Computed values

r²SCAN predicts that tetragonal Zr₆C₂O in P4₂/mnm, tetragonal has an E_form of -1.2 eV atom⁻¹.

GGA-PBEsol predicts that triclinic Pt₄PdNi₇ in P1̄, triclinic has a cell volume per atom of 12 Å³ per atom.

PET-OMat-S (machine-learned potential) gives orthorhombic Fe₂Rh₃Pt₂Ni in Amm2, orthorhombic an incompressibility of 142 GPa.

r²SCAN gives Li2HgGeS3Se in Cm (remark: doubtful) a reciprocal of the direction-averaged inverse hole effective mass of 1.407 mₑ.